First-principles data

With r2SCAN meta-GGA, we obtain for As<sub>N</sub> in zinc blende boron nitride (charge +2) (remark: rough, as its electronic state depends on the k-points; the force constants are rough) a radial force constant k<sub>r</sub> between As and each of its 3 nearest B neighbours of 21.8 eV/Å² and a bond-stretching force constant k between As and its 4th closest B atom of 6.6 eV/Å².